PBEsol run on Sn3ZnPt4Ca2 [C222, orthorhombic] finished: density of states within about 0.4 eV of the Fermi level = 0.505 states/eV per atom
HSE06 run on Rh3Cr [Pm-3m, cubic], substitutional Cu impurity at the Cr site, sublattice concentration 1/8 (remark: doubtful) finished: substitution energy = 0.89 eV
PET-OMat-S (machine-learned potential) run on BaAuGa2 [R-3m], (11-20) surface, 8.8 Å film finished: surface energy = 0.54 J/m²
MACE-MPA-0 (machine-learned potential) run on Al3CoRhRu [P3m1, trigonal] (remark: without LO-TO splitting) finished: top optical phonon = 337 cm⁻¹
r2SCAN run on PbS2 [Pa-3, cubic] finished: calculated widest gap near the Fermi level = 1.030 eV, calculated gap between filled and empty levels = 1.030 eV
PBEsol+DMFT run on Zn2PN3 [Cmc21], Ni substituting for P, 12.5% Ni finished: largest lasting moment of a d shell in the paramagnet = 0.562 μB, largest instantaneous moment of a d shell = 1.282 μB
r²SCAN+D3(BJ) run on Pd2GeO6 [C2/m], sheet, 3 layers finished: cleavage energy = 0.42 J/m²
r2SCAN run on PtTaSi [Pnma, orthorhombic] finished: volume = 15.1 Å³ per atom
HSE06 run on SnCd4Se5 [I4/mmm, tetragonal] (remark: doubtful: it includes the strain energy of another functional's geometry) finished: energy of formation = -0.56 eV per atom
r2SCAN run on ZnMn2C [R-3m, rhombohedral], (11-20) face, film thickness 4.2 Å (remark: doubtful) finished: surface energy = 2.04 J/m²
HSE06 run on AlGa2InP4 [P3m1, trigonal], substitutional Tl impurity at the In site, sublattice concentration 1/4 finished: calculated widest gap near the Fermi level = 1.732 eV, calculated gap between filled and empty levels = 1.732 eV
r2SCAN run on InIr4La2As3 [P-4m2, tetragonal], substitutional Si impurity at the As site (8-fold site), sublattice concentration 1/12 finished: density of states within about 0.4 eV of the Fermi level = 0.492 states/eV per atom
OFR2 run on Pd2Se3 [R-3c, rhombohedral], neutral Se on the Pd site, 30-atom simulation cell finished: density of states within about 0.4 eV of the Fermi level = 0.518 states/eV per atom
HSE06 run on Cd6S5Se [P2/m], Te substituting for Se, 1 in 4 finished: calculated widest gap near the Fermi level = 0.598 eV, calculated gap between filled and empty levels = 0.598 eV
mBEEF run on Al4RhMg2Ge2 [C2/m, monoclinic], neutral Ge vacancy, 36-atom simulation cell finished: density of states within about 0.4 eV of the Fermi level = 0.258 states/eV per atom
optB88-vdW run on In4Sr3BaP4 [I4mm, tetragonal] finished: density of states within about 0.4 eV of the Fermi level = 0.295 states/eV per atom
PBEsol run on Bi2AgSe3Cl [P21/m, monoclinic], (010) face, film thickness 4.1 Å finished: ionization potential = 5.41 eV
HSE06 run on CsMnInCl6 [P312], (11-20) surface, 13.1 Å film finished: net moment = 0.56 μB per atom
PBE0 run on SrLiBO3 [P21/c, monoclinic], substitutional Ca impurity at the Sr site, sublattice concentration 1/4 finished: calculated widest gap near the Fermi level = 7.027 eV, calculated gap between filled and empty levels = 7.027 eV [observed: SrLiBO3 (P21/c): optical gap = 5.81 eV (powder, Gd-doped phosphor study, sol-gel, diffuse reflectance)]
r²SCAN+SOC run on Al4Pt2Rh [R-3m, rhombohedral] (remark: doubtful: it includes the strain energy of another functional's geometry) finished: energy of formation = -1.11 eV per atom
HSE06 run on Ni2YGe, thin film exposing the (10-10) face, around 10 Å in thickness, indices relative to the ordered structure's axes finished: work function = 3.35 eV
GAM run on RuNb7 [I4/mmm, tetragonal], (100) face, film thickness 11.4 Å (remark: doubtful: it includes the strain energy of another functional's geometry) finished: surface energy = 2.73 J/m²
r²SCAN+rVV10 run on Co3MoSi5 [P3m1, trigonal] finished: energy of formation = -0.36 eV per atom
HSE06 run on ZnCdSn2O6 [R32] finished: energy of formation = -1.51 eV per atom